DFT results

[r2SCAN meta-GGA] Zr2TaWC4 (P2/m, #10), Ta-site Nb (Nb_Ta), 1 in every 4 substituted: lattice constant a = 5.553 Å, lattice constant b = 3.208 Å, lattice constant c = 5.589 Å, mean distance from the doped site to its 6 nearest neighbours = 2.245 Å, change in volume per atom = 0.091 %